DFT results

vdW-DF-C09 gives Sn3Ge4Si3 (Cm) (+2% biaxial strain in the (11-20) plane) an elastic strain energy of 8.040 meV atom⁻¹ and a mean in-plane normal stress in the tension-positive convention of 2.224 GPa.